Simulation summary

formula; space group; system; method; remark; result
TmCuGe; P6₃/mmc, hexagonal; hole transport; r2SCAN + spin-orbit coupling; The undoped crystal's own electrons and holes change the coefficient by 10 μV/K or more up to 10²¹ per cm³ at 300 K, up to 10²¹ at 600 K and up to 10²¹ at 900 K, and the second set's often at heavier doping and lower temperature too. Those values, of which some even have their sign reversed, hang on the overlap, and on giving electrons and holes the same relaxation time. r2SCAN can close a real gap. In the DFT code and without spin-orbit coupling, HSE06 gives these bands no gap; "thermoelectric power (TEP) at room temperature with doping of 1e+18 per cubic centimetre -12 μV K⁻¹; thermoelectric power (TEP) at room temperature with doping of 1e+19 per cubic centimetre -12 μV K⁻¹; thermoelectric power (TEP) at room temperature with doping of 1e+20 per cubic centimetre -12 μV K⁻¹; thermoelectric power (TEP) at room temperature with doping of 1e+21 per cubic centimetre -10 μV K⁻¹"
Li₂SnS₃; C2/c, monoclinic; hole transport; r2SCAN + spin-orbit coupling; -; "thermoelectric power (TEP) at room temperature with doping of 1e+18 per cubic centimetre 695 μV K⁻¹; thermoelectric power (TEP) at room temperature with doping of 1e+19 per cubic centimetre 497 μV K⁻¹; thermoelectric power (TEP) at room temperature with doping of 1e+20 per cubic centimetre 301 μV K⁻¹; thermoelectric power (TEP) at room temperature with doping of 1e+21 per cubic centimetre 118 μV K⁻¹"
NaSrP; P-62m; holes; HSE06 + spin-orbit coupling; -; "thermoelectric power (TEP) at room temperature with doping of 1e+18 per cubic centimetre 440 μV K⁻¹; thermoelectric power (TEP) at room temperature with doping of 1e+19 per cubic centimetre 247 μV K⁻¹; thermoelectric power (TEP) at room temperature with doping of 1e+20 per cubic centimetre 89 μV K⁻¹; thermoelectric power (TEP) at room temperature with doping of 1e+21 per cubic centimetre 82 μV K⁻¹"
farringtonite (Mg₃(PO₄)₂); -; n-type carriers; HSE06 + spin-orbit coupling; -; "thermoelectric power (TEP) at room temperature with doping of 1e+18 per cubic centimetre -405 μV K⁻¹; thermoelectric power (TEP) at room temperature with doping of 1e+19 per cubic centimetre -214 μV K⁻¹; thermoelectric power (TEP) at room temperature with doping of 1e+20 per cubic centimetre -69 μV K⁻¹"
Ca₃Ga₂N₄; C2/c, monoclinic; hole transport; r2SCAN + spin-orbit coupling; -; "thermoelectric power (TEP) at room temperature with doping of 1e+18 per cubic centimetre 483 μV K⁻¹; thermoelectric power (TEP) at room temperature with doping of 1e+19 per cubic centimetre 288 μV K⁻¹; thermoelectric power (TEP) at room temperature with doping of 1e+20 per cubic centimetre 123 μV K⁻¹; thermoelectric power (TEP) at room temperature with doping of 1e+21 per cubic centimetre 54 μV K⁻¹"
C6H16N2O10Te2V2; P-1; electrons; r2SCAN + spin-orbit coupling; -; "thermoelectric power (TEP) at room temperature with doping of 1e+18 per cubic centimetre -687 μV K⁻¹; thermoelectric power (TEP) at room temperature with doping of 1e+19 per cubic centimetre -488 μV K⁻¹; thermoelectric power (TEP) at room temperature with doping of 1e+20 per cubic centimetre -289 μV K⁻¹; thermoelectric power (TEP) at room temperature with doping of 1e+21 per cubic centimetre -88 μV K⁻¹"
aluminate sodalite Cd₄Al₆O₁₂S; -; hole transport; r2SCAN + spin-orbit coupling; The holes are so heavy that they may hop rather than move in bands, which the calculation assumes; "thermoelectric power (TEP) at room temperature with doping of 1e+18 per cubic centimetre 864 μV K⁻¹; thermoelectric power (TEP) at room temperature with doping of 1e+19 per cubic centimetre 666 μV K⁻¹; thermoelectric power (TEP) at room temperature with doping of 1e+20 per cubic centimetre 468 μV K⁻¹; thermoelectric power (TEP) at room temperature with doping of 1e+21 per cubic centimetre 270 μV K⁻¹"
TmRh₃C; Pm3̄m, cubic; hole transport; HSE06; -; "thermoelectric power (TEP) at room temperature with doping of 1e+18 per cubic centimetre -6 μV K⁻¹; thermoelectric power (TEP) at room temperature with doping of 1e+19 per cubic centimetre -6 μV K⁻¹; thermoelectric power (TEP) at room temperature with doping of 1e+20 per cubic centimetre -5 μV K⁻¹; thermoelectric power (TEP) at room temperature with doping of 1e+21 per cubic centimetre 38 μV K⁻¹"
CdZnSe2; Cm; holes; HSE06 + spin-orbit coupling; -; "thermoelectric power (TEP) at room temperature with doping of 1e+18 per cubic centimetre 459 μV K⁻¹; thermoelectric power (TEP) at room temperature with doping of 1e+19 per cubic centimetre 273 μV K⁻¹; thermoelectric power (TEP) at room temperature with doping of 1e+20 per cubic centimetre 130 μV K⁻¹; thermoelectric power (TEP) at room temperature with doping of 1e+21 per cubic centimetre 44 μV K⁻¹"
InSnSbSe; R3m, rhombohedral; n-type carriers; HSE06 + spin-orbit coupling; -; "thermoelectric power (TEP) at room temperature with doping of 1e+18 per cubic centimetre 27 μV K⁻¹; thermoelectric power (TEP) at room temperature with doping of 1e+19 per cubic centimetre 22 μV K⁻¹; thermoelectric power (TEP) at room temperature with doping of 1e+20 per cubic centimetre -20 μV K⁻¹"
HgGeSe; C2/m, monoclinic; n-type carriers; r2SCAN + spin-orbit coupling; The undoped crystal's own electrons and holes change the coefficient by 10 μV/K or more up to 10²¹ per cm³ at 300 K, up to 10²¹ at 600 K and up to 10²¹ at 900 K, and the second set's often at heavier doping and lower temperature too. Those values hang on the overlap, and on giving electrons and holes the same relaxation time. r2SCAN can close a real gap. HSE06 gives these bands no gap; "thermoelectric power (TEP) at room temperature with doping of 1e+18 per cubic centimetre -19 μV K⁻¹; thermoelectric power (TEP) at room temperature with doping of 1e+19 per cubic centimetre -19 μV K⁻¹; thermoelectric power (TEP) at room temperature with doping of 1e+20 per cubic centimetre -20 μV K⁻¹; thermoelectric power (TEP) at room temperature with doping of 1e+21 per cubic centimetre -20 μV K⁻¹"
Zn₂SnS₄; I4̄2m, tetragonal; n-type carriers; HSE06 + spin-orbit coupling; -; "thermoelectric power (TEP) at room temperature with doping of 1e+18 per cubic centimetre -331 μV K⁻¹; thermoelectric power (TEP) at room temperature with doping of 1e+19 per cubic centimetre -151 μV K⁻¹; thermoelectric power (TEP) at room temperature with doping of 1e+20 per cubic centimetre -43 μV K⁻¹"
half-Heusler HfIrSb; F-43m; holes; HSE06 + spin-orbit coupling; -; "thermoelectric power (TEP) at room temperature with doping of 1e+18 per cubic centimetre 479 μV K⁻¹; thermoelectric power (TEP) at room temperature with doping of 1e+19 per cubic centimetre 285 μV K⁻¹; thermoelectric power (TEP) at room temperature with doping of 1e+20 per cubic centimetre 117 μV K⁻¹; thermoelectric power (TEP) at room temperature with doping of 1e+21 per cubic centimetre 38 μV K⁻¹"
AgNO₃; R3c, rhombohedral; hole transport; r2SCAN + spin-orbit coupling; -; "thermoelectric power (TEP) at room temperature with doping of 1e+18 per cubic centimetre 790 μV K⁻¹; thermoelectric power (TEP) at room temperature with doping of 1e+19 per cubic centimetre 592 μV K⁻¹; thermoelectric power (TEP) at room temperature with doping of 1e+20 per cubic centimetre 394 μV K⁻¹; thermoelectric power (TEP) at room temperature with doping of 1e+21 per cubic centimetre 199 μV K⁻¹"
Li₄P₂S₆; P3̄m1, trigonal; n-type carriers; HSE06 + spin-orbit coupling; -; "thermoelectric power (TEP) at room temperature with doping of 1e+18 per cubic centimetre -551 μV K⁻¹; thermoelectric power (TEP) at room temperature with doping of 1e+19 per cubic centimetre -354 μV K⁻¹; thermoelectric power (TEP) at room temperature with doping of 1e+20 per cubic centimetre -173 μV K⁻¹; thermoelectric power (TEP) at room temperature with doping of 1e+21 per cubic centimetre -57 μV K⁻¹"
ZnSeO₃; Pnma, orthorhombic; n-type carriers; r2SCAN + spin-orbit coupling; -; "thermoelectric power (TEP) at room temperature with doping of 1e+18 per cubic centimetre -583 μV K⁻¹; thermoelectric power (TEP) at room temperature with doping of 1e+19 per cubic centimetre -387 μV K⁻¹; thermoelectric power (TEP) at room temperature with doping of 1e+20 per cubic centimetre -205 μV K⁻¹; thermoelectric power (TEP) at room temperature with doping of 1e+21 per cubic centimetre -71 μV K⁻¹"
K4PbO4; P-1; holes; r2SCAN + spin-orbit coupling; The holes are so heavy that they may hop rather than move in bands, which the calculation assumes; "thermoelectric power (TEP) at room temperature with doping of 1e+18 per cubic centimetre 814 μV K⁻¹; thermoelectric power (TEP) at room temperature with doping of 1e+19 per cubic centimetre 616 μV K⁻¹; thermoelectric power (TEP) at room temperature with doping of 1e+20 per cubic centimetre 418 μV K⁻¹; thermoelectric power (TEP) at room temperature with doping of 1e+21 per cubic centimetre 222 μV K⁻¹"
KPrO₂; R3̄m, rhombohedral; hole transport; r2SCAN + spin-orbit coupling; -; "thermoelectric power (TEP) at room temperature with doping of 1e+18 per cubic centimetre 765 μV K⁻¹; thermoelectric power (TEP) at room temperature with doping of 1e+19 per cubic centimetre 568 μV K⁻¹; thermoelectric power (TEP) at room temperature with doping of 1e+20 per cubic centimetre 373 μV K⁻¹; thermoelectric power (TEP) at room temperature with doping of 1e+21 per cubic centimetre 203 μV K⁻¹"
MgSeO₃; Pnma, orthorhombic; hole transport; r2SCAN + spin-orbit coupling; -; "thermoelectric power (TEP) at room temperature with doping of 1e+18 per cubic centimetre 670 μV K⁻¹; thermoelectric power (TEP) at room temperature with doping of 1e+19 per cubic centimetre 472 μV K⁻¹; thermoelectric power (TEP) at room temperature with doping of 1e+20 per cubic centimetre 278 μV K⁻¹; thermoelectric power (TEP) at room temperature with doping of 1e+21 per cubic centimetre 107 μV K⁻¹"
Cs₂PaF₇; C2/c, monoclinic; hole transport; r2SCAN + spin-orbit coupling; The holes are so heavy that they may hop rather than move in bands, which the calculation assumes; "thermoelectric power (TEP) at room temperature with doping of 1e+18 per cubic centimetre 752 μV K⁻¹; thermoelectric power (TEP) at room temperature with doping of 1e+19 per cubic centimetre 553 μV K⁻¹; thermoelectric power (TEP) at room temperature with doping of 1e+20 per cubic centimetre 354 μV K⁻¹; thermoelectric power (TEP) at room temperature with doping of 1e+21 per cubic centimetre 152 μV K⁻¹"
BiSb₃Te₃S₃; Cm, monoclinic; n-type carriers; r2SCAN + spin-orbit coupling; The undoped crystal's own electrons and holes change the coefficient by 10 μV/K or more up to 10¹⁹ per cm³ at 600 K and up to 10¹⁹ at 900 K, and the second set's often at heavier doping and lower temperature too. Those values hang on the gap, and on giving electrons and holes the same relaxation time. r2SCAN usually makes a gap too narrow. HSE06 gives these bands a gap of 0.27 eV; "thermoelectric power (TEP) at room temperature with doping of 1e+18 per cubic centimetre -240 μV K⁻¹; thermoelectric power (TEP) at room temperature with doping of 1e+19 per cubic centimetre -113 μV K⁻¹; thermoelectric power (TEP) at room temperature with doping of 1e+20 per cubic centimetre -49 μV K⁻¹"
Rb₃Sb₂Br₉; P3̄m1, trigonal; hole transport; r2SCAN + spin-orbit coupling; -; "thermoelectric power (TEP) at room temperature with doping of 1e+18 per cubic centimetre 539 μV K⁻¹; thermoelectric power (TEP) at room temperature with doping of 1e+19 per cubic centimetre 340 μV K⁻¹; thermoelectric power (TEP) at room temperature with doping of 1e+20 per cubic centimetre 146 μV K⁻¹; thermoelectric power (TEP) at room temperature with doping of 1e+21 per cubic centimetre 27 μV K⁻¹"
PtSnSe; Pca2₁, orthorhombic; hole transport; HSE06 + spin-orbit coupling; -; "thermoelectric power (TEP) at room temperature with doping of 1e+18 per cubic centimetre 540 μV K⁻¹; thermoelectric power (TEP) at room temperature with doping of 1e+19 per cubic centimetre 347 μV K⁻¹; thermoelectric power (TEP) at room temperature with doping of 1e+20 per cubic centimetre 178 μV K⁻¹; thermoelectric power (TEP) at room temperature with doping of 1e+21 per cubic centimetre 56 μV K⁻¹"
BeP₂; P2₁/c, monoclinic; n-type carriers; HSE06 + spin-orbit coupling; -; "thermoelectric power (TEP) at room temperature with doping of 1e+18 per cubic centimetre -506 μV K⁻¹; thermoelectric power (TEP) at room temperature with doping of 1e+19 per cubic centimetre -310 μV K⁻¹; thermoelectric power (TEP) at room temperature with doping of 1e+20 per cubic centimetre -134 μV K⁻¹; thermoelectric power (TEP) at room temperature with doping of 1e+21 per cubic centimetre -36 μV K⁻¹"